B3LYP-D4/C-PCM with no outer waters gives aqueous [Co(HO2)(OH)(H2O)4] (octahedral, quartet, ligand bound by 1 O, protonated at O; ligand, in any protonation state: peroxide) a Co–O bond distance to the ligand of 1.990 angstrom, a cobalt–hydroxide bond length of 2.035 angstrom, a d_min(Co–OH2) of 2.171 angstrom and a longest Co–O(H2O) bond of 2.266 angstrom.